DFT results

Task: estimate the DFT (r2SCAN) result for BaPbCdO2Br2 (space group Cm).
Answer: lowest optical phonon at the zone centre (negative if imaginary) 54.17 cm⁻¹, mean electronic relative permittivity 4.185 and long-wavelength refractive index (mean over directions) 2.046